* AuCdLa (space group P-62m, #189): r2SCAN meta-GGA bulk modulus 74 GPa
* CaLa4Mo2O12 (space group C2/m): r2SCAN+U bulk modulus 126 GPa
* BaSb<sub>2</sub>Zn<sub>2</sub> (space group Pnma, #62): DFT (PBEsol) bulk modulus 44 GPa
* Zn4Se3S (space group R3m): r2SCAN meta-GGA bulk modulus 68 GPa
* Cd<sub>3</sub>Ho<sub>2</sub>Ni<sub>2</sub> (space group Cmmm, #65): r2SCAN meta-GGA bulk modulus 72 GPa
* CuIn<sub>2</sub>LiTe<sub>4</sub> (space group I-4, #82): r2SCAN+rVV10 bulk modulus 38 GPa
* Ag<sub>2</sub>GeSTe<sub>2</sub> (space group Cmc2<sub>1</sub>, #36): r2SCAN+rVV10 bulk modulus 49 GPa
* B<sub>2</sub>CsNbO<sub>6</sub> (space group Pmn2<sub>1</sub>, #31): r2SCAN meta-GGA bulk modulus 57 GPa
* Y7In3N2 (space group I4/mmm): r2SCAN meta-GGA bulk modulus 77 GPa
* Ni<sub>7</sub>Si (space group Fm-3m, #225): r2SCAN meta-GGA bulk modulus 224 GPa
* CoO<sub>9</sub>Se<sub>3</sub>Sr<sub>2</sub> (space group P-1, #2): r2SCAN+U bulk modulus 47 GPa
* La7Rh5 (space group C2/m): r2SCAN meta-GGA bulk modulus 59 GPa
* MnU (space group Fd-3m, #227): DFT (PBEsol) bulk modulus 168 GPa
* B<sub>4</sub>Mn<sub>2</sub>Mo (space group Immm, #71): r2SCAN meta-GGA bulk modulus 261 GPa
* CeFe2Al8 (space group No. 55): r2SCAN meta-GGA bulk modulus 92 GPa
* SrSCl (space group Immm): r2SCAN+rVV10 bulk modulus 35 GPa
* scandium digermanide (ScGe<sub>2</sub>) (space group Cmcm, #63): DFT (PBEsol) bulk modulus 90 GPa
* Be<sub>2</sub>N<sub>3</sub>P (space group Cmc2<sub>1</sub>, #36): r2SCAN meta-GGA bulk modulus 231 GPa
* Ba4SnSb (space group I4mm): r2SCAN meta-GGA bulk modulus 23 GPa
* BiMgZr (space group P4/nmm, #129): r2SCAN+rVV10 bulk modulus 69 GPa
* BO<sub>4</sub>V (space group I-4, #82): r2SCAN meta-GGA bulk modulus 20 GPa
* InMgSc (space group P6<sub>3</sub>/mmc, #194): r2SCAN+rVV10 bulk modulus 64 GPa
* CdMg<sub>4</sub>Se<sub>5</sub> (space group I-4, #82): r2SCAN meta-GGA bulk modulus 50 GPa
* In<sub>2</sub>OY<sub>4</sub> (space group I4/mmm, #139): r2SCAN meta-GGA bulk modulus 71 GPa